{"compound": "V3SiC", "space_group": "Pnma", "system": "(001)-oriented surface, t_film = 16.7 Å", "method": "PBEsol", "DOS near EF (about ±0.2 eV) [states/eV per atom]": 0.753}
{"compound": "YB2C", "space_group": "Pbam", "system": "(100)-oriented surface, t_film = 10.0 Å", "method": "HSE06", "DOS near EF (about ±0.2 eV) [states/eV per atom]": 0.161}